Calculated properties

Q: What does r²SCAN+rVV10 give for adsorbed Fe cluster of size n = 2 on an isolated MoS2 monolayer with a 1/16 fraction of S vacancies in its top S plane (lowest flat-lying form) (remark: its magnetic state differs between methods)?
A: The shortest intracluster Fe–Fe distance is 2.17 Å, the shortest bond length to surface S is 2.32 Å, the total Bader charge of the cluster is 0.73 e, the Σm_Hirshfeld over the cluster atoms (spin only) is 4.9 μ_B and the cluster–substrate binding energy excluding the relaxation of the detached cluster (positive = bound) is 4.67 eV.

Task: estimate the r²SCAN+rVV10 result for a supported Fe_3 cluster on Ru(0001) with a quarter-monolayer (2×2) adlayer of hcp-site O (lowest form found, including any reaction with the surface) (remark: it reacts with the surface, and a lower structure may well be missing; the slab's magnetism may be an artefact).
Answer: shortest intracluster Fe–Fe distance 2.68 Å, shortest bond length to surface O 1.89 Å, total Bader charge of the cluster 2.27 e, Σm_Hirshfeld over the cluster atoms (spin only) 3.3 μ_B and cluster–substrate binding energy excluding the relaxation of the detached cluster (positive = bound) 10.40 eV